| Crystal | Symmetry | Case | Functional | Remark | Result |
|---|---|---|---|---|---|
| yttrium bismuth indium oxide Y2BiInO7 | #2 | - | r²SCAN | - | magnetic moment 0.00 μB per atom |
| NbFe2 intermetallic | #227 | - | r²SCAN | - | bulk modulus 178 GPa |
| TaMo7Ge4Si12 | #123 | - | r²SCAN | - | formation energy -0.36 eV per atom |
| tantalum tin carbide Ta2SnC | #194 | - | r²SCAN | - | formation energy -0.38 eV per atom |
| KRhGa2 intermetallic | #129 | - | r2SCAN+rVV10 | - | calculated band gap 0.00 eV |
| barium palladium oxide Ba9Pd6O2 | #148 | - | GGA-PBEsol | - | shear modulus 12 GPa; Young's modulus 33 GPa |
| GaSbTe | #62 | - | r²SCAN | - | density 5.33 g/cm³; energy above competing phases 123 meV/atom; cohesive energy 2.73 eV/atom |
| bismuth orthoniobate (BiNbO4) | #13 | - | r²SCAN | - | bulk modulus 132 GPa |
| Ga24NbB7N32 | #1 | - | HSE | - | formation energy -0.51 eV per atom |
| indium ruthenium molybdenum oxide In16RuMo7O48 | #65 | - | r2SCANh | the magnetic order is undecided | magnetic moment 0.03 μB per atom |
| Ti2Pd10AgAu5In2 | C2/m | - | r²SCAN | - | density 12.84 g/cm³; energy above competing phases 27 meV/atom; cohesive energy 4.20 eV/atom; states at Fermi level 0.23 per eV per atom |
| Ta2Ge3Si | #151 | (11-22) surface | r²SCAN | - | work function 4.38 eV |
| InNbF8 | P-1 | - | G0W0 from r2SCAN (with r2SCAN's spin-orbit coupling added) | - | calculated least direct gap by G0W0 with spin-orbit coupling 9.29 eV; calculated excess of the least direct gap over the band gap by G0W0 with spin-orbit coupling 0.07 eV |
| PbLaRhTiO6 | R3 | - | r²SCAN | - | formation energy -2.45 eV per atom |
| LiGdHg7Cd7Te8Se8 | #6 | - | r2SCAN+rVV10 | - | shear modulus 12 GPa; Young's modulus 33 GPa |
| CaYSi2Te6 | #146 | - | r²SCAN | - | density 4.68 g/cm³; energy above competing phases 93 meV/atom; cohesive energy 3.71 eV/atom; states at Fermi level 0.76 per eV per atom |